Compound & Space group & System & Method & Remark & Result \\
\hline
TiMo2NiGe8 & Pm & -2% biaxial strain in the (010) plane & SevenNet-l3i5 (machine-learned potential) & - & energy relative to the unstrained cell 4.510 meV/atom; mean in-plane stress, positive in tension -2.173 GPa \\
PtSnS2Se2 & - & nanosheet, +1.2% biaxial strain in its plane & RPBE & doubtful: it includes the strain energy of another functional's geometry & energy relative to the unstrained cell -1.405 meV/atom \\